Computed values

DFT (PBEsol) predicts that Zr$_{2}$VTe$_{4}$(001) (C2/m) (12.1 Å film) has a magnetic moment of 0.22 μ_B/atom. hybrid DFT (HSE06) gives TaCo$_{5}$ (Cmmm) a magnetic moment of 1.15 μ_B/atom. DFT (PBEsol) predicts that GdPd$_{2}$Si$_{2}$ (Fmmm) has a magnetic moment of 1.41 μ_B/atom. hybrid DFT (HSE06) predicts that the (110) surface of Co2PtCu2 (Immm) (4.2 Å film) (remark: doubtful: the cells may be in different spin or electronic states, so their differences needn't come from the stated change) has a magnetic moment of 0.87 μ_B/atom. rVV10 predicts that a 2D slab of FeCoTe4 (P2/m) (1 layer) has a magnetic moment of 0.26 μ_B/atom. DFT (r2SCAN) gives MgY2Ni9 (R3m) a magnetic moment of 0.23 μ_B/atom. hybrid DFT (HSE06) gives BaLaFeO$_{4}$(100) (I4mm) (5.6 Å film) a magnetic moment of 0.71 μ_B/atom. DFT (PBEsol) gives CoPd$_{4}$Ni$_{3}$(11$\bar{2}$0) (P3m1) (6.6 Å film) a magnetic moment of 0.66 μ_B/atom. DFT (r2SCAN) predicts that a (001)-oriented film of Co$_{2}$Ni (about 10 Å thick ({100} on the underlying cubic axes), with Ru for the outermost Co) has a magnetic moment of 1.49 μ_B/atom. r2SCAN+D3(BJ) gives a free-standing 2D crystal of ErSeI (Pmmn) (1 layer) (remark: not the ground state) a magnetic moment of 1.00 μ_B/atom. rVV10 gives a 2D slab of VPtSe3Te (Pm) (1 layer) a magnetic moment of 0.15 μ_B/atom. hybrid DFT (HSE06) gives PuOCl(100) (P4/nmm) (3.9 Å film) a magnetic moment of 1.67 μ_B/atom. HSEsol predicts that Ag$_{2}$CrBr$_{6}$ (R$\bar{3}$) has a magnetic moment of 0.22 μ_B/atom. DFT-LDA gives a (10-11) film of FeSn (about 8 Å thick) a magnetic moment of 0.96 μ_B/atom. BEEF-vdW predicts that Cs$_{4}$CrTe$_{4}$ (I$\bar{4}$2m) has a magnetic moment of 0.22 μ_B/atom. DFT (r2SCAN) gives TaMn$_{2}$S$_{6}$ (C2/m) (remark: doubtful: the k-mesh, or the interpolation on it, may be too coarse) a magnetic moment of 0.65 μ_B/atom. r2SCAN+rVV10 gives Zr$_{5}$Fe$_{4}$Co(110) (P4/mmm) (8.8 Å film) a magnetic moment of 0.47 μ_B/atom. PBEsol+SOC gives Gd$_{2}$O$_{2}$Te(101) (I4/mmm) (3.7 Å film) a magnetic moment of 2.78 μ_B/atom. hybrid DFT (HSE06) gives Sc$_{3}$Ti$_{3}$Zn$_{7}$ (R3m) a magnetic moment of 0.46 μ_B/atom. BEEF-vdW predicts that CoAg$_{3}$Cu$_{2}$(11$\bar{2}$0) (P3m1) (5.4 Å film) has a magnetic moment of 0.29 μ_B/atom. HSE12 predicts that EuCo$_{2}$Si$_{2}$ (I4/mmm) has a magnetic moment of 1.42 μ_B/atom. DFT (PBEsol) gives Zr$_{4}$FeCu$_{3}$(110) (P4/mmm) (6.8 Å film) a magnetic moment of 0.00 μ_B/atom. DFT (r2SCAN) gives RePtFe$_{2}$ (C2/m) (remark: not the ground state; doubtful) a magnetic moment of 0.91 μ_B/atom. DFT (r2SCAN) gives MnGa$_{12}$ (Im$\bar{3}$) a magnetic moment of 0.22 μ_B/atom. hybrid DFT (HSE06) predicts that K$_{2}$OsBr$_{6}$(001) (C2/m) (5.9 Å film) has a magnetic moment of 0.22 μ_B/atom. r2SCAN+rVV10 gives TlNi$_{3}$O$_{6}$(010) (C2/m) (16.9 Å film) a magnetic moment of 0.10 μ_B/atom. DFT (r2SCAN) predicts that MnPdNiGa(100) (I$\bar{4}$m2) (3.8 Å film) has a magnetic moment of 1.15 μ_B/atom. TASK gives NiCO5 (P1) (remark: doubtful: the run may have ended in a false, metastable or unconverged electronic or spin state) a magnetic moment of 0.29 μ_B/atom. hybrid DFT (HSE06) gives Nb$_{2}$RuCo$_{3}$(10$\bar{1}$0) (P6$_{3}$/mmc) (4.1 Å film) a magnetic moment of 0.84 μ_B/atom. PBEsol+U predicts that rutile VO$_{2}$ has a magnetic moment of 0.33 μ_B/atom. DFT (r2SCAN) predicts that UNCl (P4/nmm) has a magnetic moment of 0.67 μ_B/atom. DFT (PBEsol) gives V$_{4}$MoMn$_{5}$(110) (P4/mmm) (6.0 Å film) (remark: doubtful) a magnetic moment of 0.24 μ_B/atom.